DFT results

Task: estimate the GFN1-xTB (tight binding) result for the neutral S vacancy (site 1 of 4) in W2MoS4Se2 (space group Cm, No. 8) (supercell of 27 atoms).
Answer: theoretical largest energy gap near the Fermi level 0.889 eV and theoretical highest occupied to lowest unoccupied eigenvalue gap 0.889 eV

Q: What does TPSS give for Mn on the Cu site in TaNbCo3Cu3 (space group P-6m2, No. 187) (x_Mn = 16.7%)?
A: The DOS near E_F (about ±0.4 eV) is 0.678 states/eV per atom.

Task: estimate the r2SCAN meta-GGA result for the neutral Pd vacancy in CeMg2Si2-type BaPd2As2 (supercell of 30 atoms) (remark: doubtful).
Answer: DOS near E_F (about ±0.4 eV) 0.323 states/eV per atom

Task: estimate the DFT (PBE) result for the (0001) facet of FeCo2 (space group P-3m1, No. 164) (18.5 Å thick film).
Answer: net magnetic moment μ 1.97 μ_B/atom

Task: estimate the DFT (PBE) result for a neutral Sr self-interstitial in SrBaNb2O6 (space group Fm-3m, No. 225) (supercell of 30 atoms).
Answer: maximum host-atom displacement 1.251 angstrom

Q: What does DFT (PBEsol) give for the (111) facet of C (space group Fd-3m, No. 227) (d_slab = 12.3 Å, hydrogen termination)?
A: The E_vac − E_VBM is 3.55 eV.

Task: estimate the PET-OMat-S (machine-learned potential) result for a neutral Ir self-interstitial in Mo3IrCuAl3 (space group P3m1, No. 156) (32-site supercell, all Δμ = 0 relative to the elemental phases).
Answer: defect formation enthalpy ΔH_f -2.18 eV

Q: What does PBE0@PBE give for a sheet of WSeS (space group C2/m) (2 layers)?
A: The electron affinity (EA) is 3.19 eV.

Q: What does DFT (PBE) give for Ga on the Si site (site 2 of 3) in Ti4AlSi3 (space group Pm, No. 6) (x_Ga = 16.7%)?
A: The DOS near E_F (about ±0.4 eV) is 0.571 states/eV per atom.

Task: estimate the r2SCAN meta-GGA result for TaMoN2 (space group P3m1, No. 156).
Answer: DOS near E_F (about ±0.2 eV) 0.596 states/eV per atom and mean Fermi velocity ⟨v_F⟩ 3.047 10⁵ m/s

Task: estimate the r2SCAN+D4 result for a sheet of ordered InSe0.5S0.5 (space group R3m, No. 160) (layer count 2).
Answer: cleaving energy 0.21 J/m2

Q: What does DFT (PBEsol) give for Hf on the Ta site in TaNbVN3 (space group P3m1, No. 156) (sublattice concentration 1/4) (remark: doubtful)?
A: The DOS near E_F (about ±0.4 eV) is 0.236 states/eV per atom.

Task: estimate the PET-OMat-S+D3(BJ) (machine-learned potential) result for ordered W0.25Mo0.75S2 (space group Cm, No. 8).
Answer: G_VRH 36.45 GPa, modulus of elasticity (Hill average) 90.71 GPa and ν_H 0.244

Task: estimate the DFT (PBEsol) result for the (11-20) facet of SrMgCuSb2 (space group P3m1, No. 156) (6.7 Å thick film).
Answer: DOS near E_F (about ±0.2 eV) 0.254 states/eV per atom

Q: What does DFT (PBE) give for the (010) surface of Nb3WSi8 (space group Immm) (8.1 Å film)?
A: The mean nearest-neighbour distance is 2.545 angstrom, the slab thickness between the outermost nuclei is 6.410 angstrom and the closest atom–atom distance is 2.522 angstrom.

Task: estimate the GFN1-xTB (tight binding) result for a neutral Se self-interstitial in ordered PtS0.4Se1.6 (space group P-3m1, No. 164) (supercell of 45 atoms).
Answer: DOS near E_F (about ±0.4 eV) 0.346 states/eV per atom

Task: estimate the WC result for the (001) surface of HfTiO4 (space group P2/c) (5.1 Å film).
Answer: E_vac − E_VBM 5.89 eV

Q: What does HSE06@PBE give for a sheet of PbGeS3 (space group P2_1/c, No. 14) (1 layer thick)?
A: The electron affinity (EA) is 3.36 eV.

Task: estimate the r2SCAN+rVV10 result for a sheet of H2CoO2 (space group P-3m1, No. 164) (layer count 3).
Answer: near-E_F spin polarization -100 % and max. atomic spin moment m_s 2.708 μ_B

Q: What does DFT (PBE) give for the (110) facet of FePt2Ni (space group P4/mmm, No. 123) (5.8 Å thick film)?
A: The mean nearest-neighbour distance is 2.626 angstrom, the slab thickness between the outermost nuclei is 3.774 angstrom and the closest atom–atom distance is 2.607 angstrom.

Task: estimate the DFT (PBE) result for ScCuTe2 (space group P3m1).
Answer: E_form -0.76 eV atom⁻¹

Q: What does DFT-LDA give for Mg2Zn (space group C2/c, No. 15)?
A: The DOS near E_F (about ±0.2 eV) is 0.297 states/eV per atom.

Q: What does DFT (PBE) give for As on the O site (site 3 of 3) in MgPb2O3 (space group P4mm, No. 99) (x_As = 8.33%) (remark: doubtful: the moment doesn't fit the electron count, so bands are partly filled on this k-mesh)?
A: The net magnetic moment of the simulation cell (spin only) is 0.875 μ_B and the max. atomic spin moment m_s is 0.417 μ_B.

Task: estimate the PET-MAD-S 1.6 (machine-learned potential) result for the (100) surface of CaPd2As2 (space group I4/mmm) (8.6 Å film).
Answer: surface energy γ 0.81 J/m2